{"formula": "BaGa2As2O7", "sg": "R32", "case": "(01-12) surface", "xc": "r2SCAN", "surface energy σ [J m⁻²]": 0.78}
{"formula": "GdCuSb2", "sg": "P4/nmm", "xc": "r2SCAN", "average volume per atom [A^3/atom]": 23.2}
{"formula": "Ca6Sn2NF", "sg": "Fm-3m, cubic", "xc": "r2SCAN's bands fitted to HSE06's (with spin-orbit coupling)", "HSE06+SOC band gap of the bands used [eV]": 0.51}
{"formula": "Ni3PdSi4", "sg": "Pm, monoclinic", "xc": "r2SCAN", "ρ(300 K) [μΩ·cm]": 12.3}
{"formula": "CaRhAl", "sg": "Pnma, orthorhombic", "xc": "r2SCAN", "formation enthalpy [eV/atom]": -0.70}
{"formula": "KNd2NbO6", "sg": "P21/c, monoclinic", "xc": "r2SCAN", "density [g/cm^3]": 5.56, "decomposition energy ΔE_d (compound minus competing phases) [meV atom⁻¹]": 92}
{"formula": "Hf2Zr2O", "sg": "P4/mmm, tetragonal", "xc": "PBEsol", "formation enthalpy [eV/atom]": -1.15}
{"formula": "Au4Cd10As", "sg": "R3m, rhombohedral", "xc": "r2SCAN", "net magnetic moment μ [μB/atom]": 0.00}
{"formula": "TbFeB", "sg": "Pnma", "case": "wavelength: 633, thickness: 10", "xc": "r2SCAN", "mean imaginary relative permittivity ε″ due to interband transitions in the 800–2500 nm range": 30.9}
{"formula": "Sr2SiS4", "sg": "P21/m, monoclinic", "xc": "r2SCAN", "K_0 [GPa]": 38}
{"formula": "scheelite-type SrMoO4", "xc": "r2SCAN", "ε_∞ (r2SCAN)": 3.45}
{"formula": "Zn2Sn2SbP3", "sg": "P2221", "case": "(010) surface", "xc": "r2SCAN", "E_vac − E_VBM [eV]": 5.02}
{"formula": "P2-NaCoO2", "sg": "P63/mmc", "xc": "HSE06", "theoretical band gap [eV]": 4.06}
{"formula": "Ba3Sn4Bi", "sg": "I4/mcm, tetragonal", "xc": "r2SCAN+rVV10", "shear modulus G [GPa]": 19, "modulus of elasticity [GPa]": 47}
{"formula": "MgGa2SnN4", "sg": "Pc, monoclinic", "case": "temperature: 300", "xc": "derived from AMSET without the carriers' screening of phonons (r2SCAN's bands fitted to HSE06's, with spin-orbit coupling), and from the phonons' Boltzmann equation (r2SCAN+rVV10)", "dimensionless figure of merit at 900 K, optimised over electron concentration, with the phonon thermal conductivity scaled from 300 K": 0.0233}
{"formula": "Magnéli phase V8O15", "xc": "r2SCAN", "site magnetic moment (max.) [μB]": 1.14, "net magnetization [T]": 0.51, "unsigned degree of spin polarisation at E_F [%]": 100, "energy of the lowest non-ferromagnetic order relative to the ferromagnetic state [meV per magnetic atom]": 14}